DFT results

Task: estimate the r2SCAN+rVV10 result for triclinic C12H14N2O2S2 (space group P-1).
Answer: hole effective mass at 16° from the b axis 3.8 m0, m* of holes at 16° from the normal to (100) 6.9 m0 and hole eff. mass (3° from ab-plane normal) 47 m0